[r²SCAN+rVV10] F2 on Si(100)-(2×1) where every dimer carries one NH2 on one atom and one H on the other, the NH2 always on the same side of the row, coverage 0.85 per nm², reacted: split into 2 × F (on Si), 1 F-F bond opened: closest bonding distance of adsorbate F to surface Si = 1.61 Å